Crystal  Symmetry  Case  Method  Remark  Result  observed
Po$_{6}$Bi$_{2}$As$_{4}$Se$_{3}$  C2/m  -  r2SCAN+D3(BJ)  -  volume 30.5 Å³ per atom  -
6H-SiC  -  Mg dopant on a Si site (site 3 of 3), 1 in 24  r2SCAN+D3(BJ)  -  substitution energy 4.28 eV  -
Al$_{2}$PdPt$_{2}$MnTi$_{2}$  P$\bar{4}$m2  neutral Al on the Ti site, 32-atom cell, from the pure elements  r2SCAN  doubtful: it includes the strain energy of another functional's geometry  formation energy 0.21 eV  -
MgAgAs-type PtTiGe  -  Te dopant on a Ge site, 25% Te  LDA  doubtful: the moment doesn't fit the electron count, so bands are partly filled on this k-mesh  net spin moment of the cell 1.343 μB; largest spin moment on one atom 0.317 μB  -
NbIr3  Pm-3m  Al substituting for Nb, 1 in 8  r2SCAN+D3(BJ)  -  density of states within about 0.4 eV of the Fermi level 0.435 states/eV per atom  -
Al$_{2}$Hg$_{2}$AuAg$_{3}$Sc$_{8}$  Cm  -  r2SCAN  -  density of states within about 0.4 eV of the Fermi level 0.742 states/eV per atom; energy of mixing from Sc4Ag2HgAl and Sc4Au2HgAl in the R-3m structure -1.805 meV/atom  -
(0 0 1) TiLaO$_{3}$ surface  C2/m  11.7 Å film  HSE06  -  theoretical band gap 0.22 eV  bulk TiLaO3 (phase not stated): band gap 0.2 eV (antiferromagnetic insulating state, below 125 K)
PdPtSc$_{2}$  P4/mmm  -  PBEsol  -  density of states within about 0.4 eV of the Fermi level 0.671 states/eV per atom  -
černýite (SnCdCu$_{2}$S$_{4}$)  -  I dopant on a S site, 1 in 16  MACE-MPA-0 (machine-learned potential)  -  substitution energy 0.68 eV  -
(10$\bar{1}$0) Co$_{3}$Sc$_{2}$Si surface  P6$_{3}$/mmc  4.3 Å film  HSE06  doubtful  spin polarisation near the Fermi level 27.44 %  -
SrCuNiF6  C2  -  TASK  -  largest spin moment on one atom 1.798 μB  -
Ag$_{4}$Zr  -  (110)-oriented film, about 14 Å thick ({210} on the underlying cubic axes), with Au for the outermost Ag  HSE06  -  work function 4.79 eV  -